Bi4Zn3NiSc (P3); r2SCAN+rVV10; E_f: -0.2 eV atom⁻¹
NiMo5P2 (P4_2); r2SCAN+rVV10; E_f: -0.4 eV atom⁻¹
HfAl2Se5 (Cmcm); r2SCAN+rVV10; E_f: -1.2 eV atom⁻¹
Sn5MgN4 (Pmm2); r2SCAN+rVV10; E_f: -0.1 eV atom⁻¹
Sc3Pt2In3 (P-62m); DFT-r2SCAN; E_f: -1.0 eV atom⁻¹
CoScVS4 (C2/m); r2SCAN+rVV10; E_f: -1.2 eV atom⁻¹
Nb2Sn2O5 (P2_1/c); r2SCAN+rVV10; E_f: -2.2 eV atom⁻¹
Y2Sc3Ni3 (P-3m1); DFT-r2SCAN; E_f: -0.2 eV atom⁻¹